Computed values

crystal; symmetry; system; theory; remark; result
(LaxGd1−x)2O3 (x = 0.25); P-3m1, #164; random solid solution; DFT (r2SCAN); -; "ΔH_mix 10.2 meV/atom; solid-solution interaction parameter W 0.136 eV per shared site; mass density 7.95 g/cm^3; relative volume deviation from Vegard's law 0.1 %"
In3.833Sc2.167WO12; R-3, #148; random solid solution; DFT (r2SCAN); -; "ΔH_mix 14.0 meV/atom; solid-solution interaction parameter W 0.192 eV per shared site; mass density 6.67 g/cm^3; relative volume deviation from Vegard's law 0.2 %"
ZnxMg1−xV2O4 (x = 0.5); I41/a, #88; random solid solution; r2SCAN+U; -; "ΔH_mix -0.4 meV/atom; solid-solution interaction parameter W -0.012 eV per shared site; net magnetic spin moment μ_spin 0.00 μ_B/atom; mass density 4.69 g/cm^3; relative volume deviation from Vegard's law 0.0 %"
MnIr1−xPdx (x = 0.5); P4/mmm, #123; random solid solution; DFT (r2SCAN); -; "ΔH_mix 46.4 meV/atom; solid-solution interaction parameter W 0.372 eV per shared site; net magnetic spin moment μ_spin 0.00 μ_B/atom; mass density 11.96 g/cm^3; relative volume deviation from Vegard's law 0.5 %"
PbxSr1−xTe (x = 0.257); Fm-3m, #225; random solid solution; r2SCAN+rVV10; -; "ΔH_mix 11.6 meV/atom; solid-solution interaction parameter W 0.121 eV per shared site; mass density 5.61 g/cm^3; relative volume deviation from Vegard's law 0.4 %"
Zn2MoO4(Se0.2Te0.8O3); P21, #4; random solid solution; DFT (r2SCAN); -; "ΔH_mix -0.4 meV/atom; solid-solution interaction parameter W -0.026 eV per shared site; mass density 4.89 g/cm^3; relative volume deviation from Vegard's law -0.1 %"
ScxY1−xN (x = 0.369); Fm-3m, #225; random solid solution; DFT (r2SCAN); -; "ΔH_mix 59.9 meV/atom; solid-solution interaction parameter W 0.514 eV per shared site; mass density 5.34 g/cm^3; relative volume deviation from Vegard's law 0.7 %"
AgxCu1−xInSe2 (x = 0.875); I-42d, #122; random solid solution; r2SCAN+rVV10; -; "ΔH_mix 2.6 meV/atom; solid-solution interaction parameter W 0.094 eV per shared site; mass density 5.74 g/cm^3; relative volume deviation from Vegard's law -0.1 %"
SnxW1−xS2 (x = 0.762); P-3m1, #164; random solid solution; r2SCAN+rVV10; -; "ΔH_mix 27.1 meV/atom; solid-solution interaction parameter W 0.448 eV per shared site; net magnetic spin moment μ_spin 0.01 μ_B/atom; mass density 4.91 g/cm^3; relative volume deviation from Vegard's law 2.4 %"
CuIn0.375B0.625Se2; I-42d; random alloy; DFT (r2SCAN); -; "ΔH_mix 54.0 meV/atom; solid-solution interaction parameter W 0.922 eV per shared site; mass density 5.76 g/cm^3; relative volume deviation from Vegard's law 0.0 %"
SrZrxSn1−xO3 (x = 0.625); I4/mcm, #140; random solid solution; DFT (r2SCAN); The cell didn't keep the structure that is given, since the atoms of one kind of site moved 0.33 Å together, so its values are those of a distorted form; "ΔH_mix -12.6 meV/atom; solid-solution interaction parameter W -0.268 eV per shared site; mass density 5.76 g/cm^3; relative volume deviation from Vegard's law 0.1 %"
Ga0.75Sc0.25TaO4; P2/c; random alloy; DFT (r2SCAN); -; "ΔH_mix 7.0 meV/atom; solid-solution interaction parameter W 0.225 eV per shared site; mass density 7.86 g/cm^3; relative volume deviation from Vegard's law 0.0 %"